r2SCAN meta-GGA gives Li₃MgCd₂P₃ (lithium magnesium cadmium phosphide) (No. 156) an atomic volume of 18.5 Å³/atom.
r2SCAN meta-GGA gives intermetallic Mg₃Ag₂ (No. 213) a magnetization M of 0.00 Bohr magnetons per atom.
r2SCAN meta-GGA gives intermetallic HfMn₆Ga₆ (No. 38) a formation energy of -0.21 eV per atom.
r²SCAN+U gives AcCoO₃ (actinium cobalt oxide) (No. 15) a formation energy of -2.54 eV per atom.